Computed values

- MoWS3Se (No. 26), Sb_S (site 3 of 3), 1 in 12: GGA-PBEsol (remark: doubtful: it includes the strain energy of another functional's geometry) substitution energy 2.63 eV
- Fe5Ge3 (P63/mcm), Co substituting for Fe (8-fold site), 1 in 20: r2SCAN+rVV10 (remark: doubtful: it includes the strain energy of another functional's geometry) substitution energy -0.09 eV
- stannite HgCu2SiTe4 (No. 121), Mo_Si, 1 in 5: DFT-LDA (remark: doubtful: it includes the strain energy of another functional's geometry) substitution energy 1.72 eV
- modified-fluorite ruthenium dioxide, P_O, 1 in 32: MACE-MPA-0 (machine-learned potential) substitution energy 1.87 eV
- MoWS2Se2 (No. 31), Ga_W, 1 in 4: SCAN+rVV10 (remark: doubtful: it includes the strain energy of another functional's geometry) substitution energy 4.14 eV
- D022 VPt3 (I4/mmm), Ir substituting for Pt (site 2 of 2), 1 in 24: SevenNet-0 (machine-learned potential) substitution energy 0.12 eV
- Ir3Ru (No. 12), Ni_Ir (site 3 of 3), 1 in 24: r²SCAN substitution energy 0.34 eV
- Cd2SeTe (No. 26), Sb_Se, 1 in 8: PET-OMat-S+D3(BJ) (machine-learned potential) substitution energy 1.82 eV
- Ti3PbO7 (No. 11), Ta_Ti (site 3 of 3), 1 in 12: HSE (remark: doubtful: it includes the strain energy of another functional's geometry) substitution energy 1.70 eV
- AlCr3Nb2 (No. 166), In_Al, 1 in 4: r2SCAN+rVV10 substitution energy 1.75 eV
- PdBiSe (P213), Ni substituting for Pd, 1 in 8: BEEF-vdW (remark: doubtful: it includes the strain energy of another functional's geometry) substitution energy 0.42 eV
- ReNbS4 (No. 2), Ta_Nb, 1 in 6: rev-vdW-DF2 (remark: doubtful: it includes the strain energy of another functional's geometry) substitution energy -0.20 eV
- Zn2TiHf (No. 123), W_Ti, 1 in 8: MS1 (remark: doubtful: it includes the strain energy of another functional's geometry) substitution energy 1.91 eV
- HfGeN2O (No. 8), Sb_N (next to 2 Ge and 1 Hf), 1 in 14: HSE substitution energy 1.55 eV
- ReMo2NbS8 (No. 25), P_S (next to 1 Mo and 2 Re), 1 in 16: rVV10 substitution energy 0.34 eV
- PtSrBa3 (No. 166), La_Sr, 1 in 7: HSE substitution energy 1.07 eV
- Cd3MgS3Te (No. 8), Bi_Te (next to 3 Cd and 1 Mg), 1 in 4: PBEsol+D3 (remark: doubtful: it includes the strain energy of another functional's geometry) substitution energy 1.74 eV
- Al3Pt4La2Si (No. 21), Cu_Pt (site 3 of 3), 1 in 12: r²SCAN substitution energy 2.03 eV
- Pb2SSe (No. 99), Cl_S, 1 in 8: r²SCAN (remark: doubtful: it includes the strain energy of another functional's geometry) substitution energy -0.53 eV
- Sn3La4 (No. 220), Al_Sn, 1 in 12: r²SCAN substitution energy 1.84 eV
- TaCaAs2 (No. 166), Ba_Ca, 1 in 7: HSE substitution energy 0.57 eV
- Zn4CdSe2Te3 (No. 8), Sb_Te (next to 3 Cd and 1 Zn), 1 in 9: r²SCAN substitution energy 1.50 eV
- Pd6BaSb4 (No. 187), Sn_Sb (9-fold site), 1 in 12: r²SCAN substitution energy -0.13 eV
- HgNaPO4 (No. 63), Ge_P, 1 in 4: PET-OMat-S (machine-learned potential) substitution energy 4.72 eV